| Formula | Case | Theory | Remark | ΔE_ads, reactive, from the gas phase (exothermic < 0) [eV] |
|---|---|---|---|---|
| InMe3 adsorbed on Si(100)-(2×1), with one Cl on each dimer atom | coverage 0.85 per nm², reacted: split into InC2H6Cl (with Cl from the surface, unbound) and CH3 (on Si), 1 In-C bond opened | rev-vdW-DF2//r²SCAN+rVV10 | not checked against measurements; other products may be lower | -1.30 |
| Si₂Cl₆ adsorbate on non-crystalline HfO₂ with an areal density of 6.7 OH groups per nm² | coverage 0.84 per nm², reacted: split into Si2Cl5 (on O) and Cl (unbound), 1 Si-Cl bond opened | RPBE-D3//r²SCAN+rVV10 | not checked against measurements; one small patch, and a learned potential made the glass; other products may be lower | -1.89 |
| Si₂H₆/cubic TaN(100) adsorption system (bare surface, distorted) | coverage 0.65 per nm², reacted: split into 2 × SiH3 (on Ta), 1 Si-Si bond opened | RPBE | the same calculation in r2SCAN+rVV10 missed its lab check; the thin slab distorts; the surface is metastable, as it has a lower form; other products may be lower | -1.21 |
| SiF₄ on clean Si₀.₅Ge₀.₅(100)-p(2×2) with buckled dimers | coverage 0.82 per nm², reacted: split into SiF3 (on Ge) and F (on Si), 1 Si-F bond opened | r²SCAN+rVV10 | this method missed its lab check; one random arrangement of the alloy; other products may be lower | -1.47 |
| GaEt3 adsorbed on dried amorphous SiO2, with strained, exposed Si and 1.4 free OH per nm² | coverage 0.69 per nm², reacted: split into GaC4H10 (on O) and C2H5 (on Si), 1 Ga-C bond opened | rev-vdW-DF2//r²SCAN+rVV10 | the same calculation in r2SCAN+rVV10 missed its lab check; one small patch, and a learned potential made the glass; the surface is metastable, as it has a lower form; other products may be lower | -3.10 |
| AlHMe2 adsorbed on bare α-Al2O3(0001) | coverage 0.73 per nm², reacted: split into AlCH3 (on O), H (on Al) and CH3 (on Al), 1 Al-H and 1 Al-C bonds opened | r²SCAN+rVV10 | not checked against measurements; counts from the monomer, though the vapour can be largely dimers | -4.42 |
| HfCp(NMe2)3 adsorbed on Ge(100)-(2×1), with one Cl on each dimer atom | coverage 0.78 per nm², reacted: split into HfC9H17N2Cl (with Cl from the surface, unbound) and C2H6N (on Ge), 1 Hf-N bond opened | RPBE-D3//r²SCAN+rVV10 | not checked against measurements; other products may be lower | -1.19 |
| MoO2Cl2 adsorbed on bare monoclinic ZrO2(-111) | coverage 0.75 per nm², reacted: split into MoO2Cl (on O and Zr) and Cl (on Zr), 1 Mo-Cl bond opened | rev-vdW-DF2//r²SCAN+rVV10 | not checked against measurements; other products may be lower | -2.68 |
| HF/hydroxylated bixbyite Y₂O₃(111), bridging OH density 3.1 nm⁻² | coverage 0.52 per nm², reacted: split into F (on Y) and H (on O), 1 F-H bond opened | RPBE-D3//r²SCAN+rVV10 | not checked against measurements; other products may be lower | -2.01 |
| ZrCl₄ adsorbed on TiN(111) terminated by a complete O layer on the sites of the next N layer | coverage 1.08 per nm², reacted: split into ZrCl3 (on O) and Cl (on Ti), 1 Zr-Cl bond opened | vdW-DF2 | not checked against measurements; an idealized termination; other products may be lower | -1.87 |
| β-Si₃N₄(0001) with 6.0 NH₂ and 6.0 NH per nm² and atomic N adsorbed | coverage 0.67 per nm², reacted: NH (with H from the surface, on N) | RPBE-D3//r²SCAN+rVV10 | not checked against measurements; other products may be lower | -2.89 |
| single N atom on GaN(0001) whose outermost Ga atoms carry NH₂ (75%) and NH₃ (25%) | coverage 0.95 per nm², reacted: N2H2 (with NH2 from the surface, on Ga) | rev-vdW-DF2//r²SCAN+rVV10 | not checked against measurements; the slab has an unscreened polarization field; other products may be lower | -2.84 |
| trisilylamine adsorbed on bare Ru(0001) | coverage 0.99 per nm², reacted: split into Si3NH6 (on Ru) and 3 × H (on Ru), 3 Si-H bonds opened | r²SCAN+rVV10 | this method missed its lab check | -8.07 |
| MoF₆ on the 0.5 ML threefold-O (2×1) precovered W(110) surface | coverage 0.88 per nm², reacted: split into MoF5 (on O and W) and F (on W), 1 Mo-F bond opened | rev-vdW-DF2 | not checked against measurements; other products may be lower | -1.55 |
| H₂S/hydroxylated bixbyite In₂O₃(111), bridging OH density 3.4 nm⁻² | coverage 0.56 per nm², reacted: split into SH (on In) and H (on O), 1 S-H bond opened | rev-vdW-DF2//r²SCAN+rVV10 | not checked against measurements; other products may be lower | -1.29 |
| hexafluoroacetylacetone (enol) adsorbed on bare rutile TiO2(110) | coverage 0.87 per nm², reacted: split into C5HO2F6 (on Ti) and H (on O), 1 O-H bond opened | HSE06-D3//r²SCAN+rVV10 | not checked against measurements; depends on the slab's thickness; other products may be lower | -2.22 |
| SiH₂I₂(ads) on clean Mo(110) | coverage 0.89 per nm², reacted: split into Si (on Mo), 2 × H (on Mo) and 2 × I (on Mo), 2 Si-H and 2 I-Si bonds opened | rev-vdW-DF2 | the same calculation in r2SCAN+rVV10 missed its lab check | -6.68 |
| Cr(CO)₆ adsorbed on the clean RuAl(110) surface | coverage 1.00 per nm², reacted: split into CrC5O5 (on Al and Ru) and CO (on Al and Ru), 2 Cr-C bonds opened and 1 Cr-O bond formed | vdW-DF2 | the same calculation in r2SCAN+rVV10 missed its lab check; other products may be lower | -1.11 |
| SiH(NMe2)3 adsorbed on Ir(111), with a quarter layer of O in fcc hollows (2×2) | coverage 0.98 per nm², reacted: its Si on 1 O, 1 of its N on 1 Ir, rearranged, and in the adsorbate 1 Si-H bond opened and 1 N-H bond formed, and in the surface 3 Ir-O bonds opened and 1 Ir-O bond formed | vdW-DF2 | not checked against measurements; other products may be lower | -2.66 |